Calculated properties

Calculations on Co5MnLu2B2 (space group P4/mbm, #127) with DFT (r2SCAN) yield a density of 10.05 g/cm³, an energy above competing phases of 48 meV/atom, a cohesive energy of 5.11 eV/atom and a states at Fermi level of 0.34 per eV per atom. With r²SCAN+rVV10, we obtain for HgCu2PbTe4 (space group I-42m, #121) a density of 7.10 g/cm³, an energy above competing phases of 78 meV/atom, a cohesive energy of 2.88 eV/atom and a states at Fermi level of 0.22 per eV per atom. With DFT (r2SCAN), we obtain for CuIr (space group C2/m, #12) a density of 16.50 g/cm³, an energy above competing phases of 29 meV/atom, a cohesive energy of 5.46 eV/atom and a states at Fermi level of 0.59 per eV per atom. When AgSbS2 (phase not stated) is measured, the density is 5.2 g/cm³. Calculations on silver antimony sulfide (AgSbS2) (space group Pnma, #62) with r²SCAN+rVV10 yield a density of 4.87 g/cm³, an energy above competing phases of 103 meV/atom and a cohesive energy of 3.19 eV/atom. Calculations on Bi3SbS6 (space group R-3m) with r²SCAN+rVV10 yield a density of 6.07 g/cm³, an energy above competing phases of 43 meV/atom and a cohesive energy of 3.27 eV/atom. With r²SCAN+rVV10, we obtain for TlReTcO8 (space group P-1) a density of 5.71 g/cm³ and a cohesive energy of 5.07 eV/atom. With r²SCAN+rVV10, we obtain for BiRbS2 (space group R-3m, #166) a density of 5.25 g/cm³, an energy above competing phases of -54 meV/atom and a cohesive energy of 3.32 eV/atom. Calculations on MoCr3O6 (space group R3, #146) with r²SCAN+U yield a density of 5.63 g/cm³ and an energy above competing phases of 15 meV/atom. With DFT (r2SCAN), we obtain for AgPd3 (space group P6_3/mmc, #194) a density of 11.47 g/cm³, a cohesive energy of 3.81 eV/atom and a states at Fermi level of 0.99 per eV per atom. With DFT (r2SCAN), we obtain for ScAsTe (space group P4/nmm, #129) a density of 6.12 g/cm³, a cohesive energy of 4.14 eV/atom and a states at Fermi level of 0.316 per eV per atom. Calculations on Cu2Ni13Ge5 (space group P4/m, #83) with DFT (r2SCAN) yield a density of 9.32 g/cm³, an energy above competing phases of 16 meV/atom, a cohesive energy of 4.59 eV/atom and a states at Fermi level of 0.34 per eV per atom. Calculations on Ni4ScLa (space group F-43m, #216) with DFT (r2SCAN) yield a density of 7.80 g/cm³, a cohesive energy of 4.75 eV/atom and a states at Fermi level of 0.38 per eV per atom. With DFT (r2SCAN), we obtain for Hf2ScN (space group P3m1, #156) a density of 10.15 g/cm³, an energy above competing phases of 28 meV/atom, a cohesive energy of 6.46 eV/atom and a states at Fermi level of 0.53 per eV per atom. With DFT (r2SCAN), we obtain for GaNiSi (space group P4/nmm, #129) a density of 6.28 g/cm³, an energy above competing phases of -4 meV/atom, a cohesive energy of 4.43 eV/atom and a states at Fermi level of 0.30 per eV per atom. Calculations on Fe2NiPd (space group Pmma) with DFT (r2SCAN) yield a density of 9.11 g/cm³, a cohesive energy of 4.59 eV/atom and a states at Fermi level of 0.445 per eV per atom. Calculations on AgCuPd2 (space group Fm-3m, #225) with DFT (r2SCAN) yield a density of 10.80 g/cm³, an energy above competing phases of 80 meV/atom, a cohesive energy of 3.76 eV/atom and a states at Fermi level of 0.34 per eV per atom. With DFT (r2SCAN), we obtain for RaAl3Si (space group P4/nmm) a density of 4.73 g/cm³, an energy above competing phases of 61 meV/atom, a cohesive energy of 3.57 eV/atom and a states at Fermi level of 0.26 per eV per atom. With hybrid DFT (HSE06), we obtain for PtCd23Se24 (space group C2/m, #12) a density of 6.83 g/cm³ and an energy above competing phases of 154 meV/atom. Calculations on Ba8Ni3Ta4O24 (space group R-3m) with r²SCAN+U yield a density of 7.11 g/cm³ and an energy above competing phases of 25 meV/atom. Calculations on AlBe2CN (space group P6_3/mmc, #194) with DFT (r2SCAN) yield a density of 2.91 g/cm³, an energy above competing phases of 114 meV/atom and a cohesive energy of 5.43 eV/atom. Calculations on CuPrO2 (space group R-3m, #166) with DFT (r2SCAN) yield a density of 5.55 g/cm³ and an energy above competing phases of 35 meV/atom. Calculations on NbHfO4 (space group P2_1/c, #14) with DFT (r2SCAN) yield a density of 8.24 g/cm³, an energy above competing phases of 39 meV/atom, a cohesive energy of 7.29 eV/atom and a states at Fermi level of 0.07 per eV per atom. Calculations on ZrTiN2 (space group P63/mmc) with DFT (r2SCAN) yield a density of 6.46 g/cm³, an energy above competing phases of 53 meV/atom, a cohesive energy of 6.88 eV/atom and a states at Fermi level of 0.23 per eV per atom. As measured, Mg2As2O7 (thortveitite type, C2/m) has a density of 4.004 g/cm³ (X-ray density). Calculations on magnesium pyroarsenate (Mg2As2O7) (space group C2, #5) with DFT (r2SCAN) yield a density of 3.97 g/cm³, an energy above competing phases of -5 meV/atom and a cohesive energy of 4.69 eV/atom.